First-principles data

AlInO₃ (No. 155), +1.6% biaxial strain in the (11-20) plane, other dimensions held by HSE06@PBE -> computed minimum direct band gap 4.206 eV